Calculated properties

| crystal | symmetry | case | functional | remark | result |
|---|---|---|---|---|---|
| reaction Hf(N(CH3)2)Cp(NH)* → Hf(N(CH3)2)(Cp)* + NH* on Hf/N-terminated HfN(100) | - | - | harmonic transition-state theory on optB88-vdW//rev-vdW-DF2 | the same calculation in rev-vdW-DF2 missed its lab check on barriers | lg(k_fwd/s⁻¹) at 200 °C -8.4; lg(k_fwd/s⁻¹) at 300 °C -4.6; lg(k_fwd/s⁻¹) at 400 °C -2.0; log10 of the reverse rate constant in s⁻¹ at 300 °C, per site at unit coverages 8.4 |
| hexagonal lanthanum oxide | P-3m1 | fluorine–vacancy defect pair (F_O–V_O), charge -2, spin 3/2, on the O site with 6 La at a mean 2.73 Å and the O site with 4 La at a mean 2.39 Å, about Cs symmetry, nucleus: La with 6 O at 2.31 to 2.73 Å and 1 F at 2.96 Å, 3.83 Å from the atom with the most spin | DFT-HSE06 | hardly checked against measurements for such a metal; the ground state is unsure; the orbital term is left out, and may be large; the isotropic part lacks core polarization | ¹³⁹La isotropic hyperfine coupling constant 81.0 MHz; ¹³⁹La dipolar hyperfine term A_dip (A∥ = A_iso + 2A_dip) 8.66 MHz |